First-principles data

Task: estimate the rev-vdW-DF2 result for the bond-breaking step MoO2Cl2* → MoOCl2* + oxygen adatom on molybdenum (110) with a preadsorbed CH3 density of 3.6 nm⁻² (periodic surface cell of 1.12 square nanometres) (remark: this method missed its lab check on clean surfaces' barriers).
Answer: energy of the transition state relative to the gas-phase reactant -4.51 eV and energy of the transition state less that on the clean surface, both relative to the gas 0.19 eV

Task: estimate the RPBE//rev-vdW-DF2 result for the reaction Al(acac)(CH3)2* → Al(CH3)2* + acac* on Ru(0001) (acac: acetylacetonate) (remark: only an estimate, as no saddle converged; further bonds break past the saddle).
Answer: energy of the transition state relative to the gas-phase reactant 1.34 eV

Q: What does optB88-vdW//rev-vdW-DF2 give for the reaction Rh(C2H4)2(Cp)* → Rh(cyclo[CCHCHCHCH])(C2H4)2* + H* on Rh(111) precovered with 1.3 (Cp) per nm² (periodic surface cell of 1.57 square nanometres) (remark: the same calculation in rev-vdW-DF2 missed its lab check on clean surfaces' barriers; any barrier to entering the layer is left out)?
A: The energy of the transition state relative to the gas-phase reactant is -0.61 eV.